Simulation summary

Compound & Symmetry & System & Theory & Remark & Result \\
\hline
SiH3SiH2/CoSi2(111) (Si-terminated, Si precoverage 16.1 nm⁻²) & - & in-plane cell area 1.12 nm² & optB88-vdW//rev-vdW-DF2 & the same calculation in rev-vdW-DF2 missed its lab check on clean surfaces & formation energy relative to SiH4(g) and H2(g) -0.81 eV \\
gas-phase dissociation PCl2(OiPr)⁺ → PCl(OiPr)⁺ + Cl & - & - & ωB97M-V//ωB97X-D3(BJ) & not checked against measurements & dissociation energy D_0 1.64 eV \\
cleavage of the Si-N bond in Si(OH)3-N(SiH3)2 (Si3N4 cluster model) by aqueous HF in the presence of acetic acid & - & 3 more waters included explicitly, 1 mol dm⁻³ etchant with its components already associated, proceeds associatively, not by the lowest path found & LC-ωPBE-D3(BJ)/SMD//B3LYP-D4 & this method missed its lab check; ωB97M-V's Si-N barriers are far below those from measured etch rates & overall free-energy barrier ΔG‡ (25 °C, largest climb from the reactants or any earlier minimum) 66.4 kJ mol⁻¹ \\
monoclinic (P21/c) HfO2 with N on 3.12% of the anion sites and F on 3.12% of the anion sites & - & no external stress, supercell composition Hf32O60N2F2 & r2SCAN+rVV10 & - & β 99.5 degrees; volume per cation 34.42 Å3 \\
Mo(321) with adsorbed CH3CCHC(CH)O & - & - & r2SCAN+rVV10//rev-vdW-DF2 & the same calculation in rev-vdW-DF2 missed its lab check & E_f [CH4(g)/H2O(g)/H2(g) reference] 3.38 eV \\
bare β-Si3N4(0001) & - & surface N atom (bonded to H and 2 Si; 0.3 Å below the adsorbate-free surface's top heavy atom) beside reacted CH4 (split into CH3 (on Si) and H (on N)), coverage 0.67 per nm² & HSE06 ΔSCF on r2SCAN+rVV10 geometries & its lab check passed, but had no case like this; the surface is metastable, as it has a lower form; other products may be lower & N 1s core ionization energy (relative to the vacuum level of the surface with no adsorbate, calibrated using one experimental peak) 404.35 eV; N 1s binding energy shift relative to the substrate peak 1.69 eV \\
(CH3)3CNH2 adsorbed on Si-terminated Mo3Si(110) & - & - & r2SCAN+rVV10//rev-vdW-DF2 & the same calculation in rev-vdW-DF2 missed its lab check on binding energies & G_ads (harmonic), 10 Pa, 200 °C 0.06 eV; G_ads (harmonic), 10 Pa, 300 °C 0.33 eV; G_ads (harmonic), 10 Pa, 400 °C 0.60 eV \\
AsTa & I41md, No. 109 & freestanding 1.76-nm-thick (001)-oriented thin film, 12-atomic-layer slab, asymmetrically terminated, topmost layer Ta & DFT (r2SCAN) & magnetic here, unlike the bulk, perhaps spuriously & geometry-optimised interlayer separation (layers 1 and 2 from the top) 0.747 Å; geometry-optimised interlayer separation (layers 2 and 3 from the top) 1.996 Å; geometry-optimised interlayer separation (layers 3 and 4 from the top) 0.978 Å \\